Simulation summary

When a Zn atom occupying a Ga lattice site (site 2 of 2) in ordered In0.6Ga0.4As0.8Sb0.2 (R3m) (1 out of 8) is calculated with r2SCAN (remark: doubtful), the energy of substitution is 0.3 eV.
When a P atom occupying a Te lattice site (site 1 of 5) in MgCd5SeTe5 (Pm) (1 out of 10) is calculated with LDA (remark: doubtful: it includes the strain energy of another functional's geometry), the energy of substitution is 1.4 eV.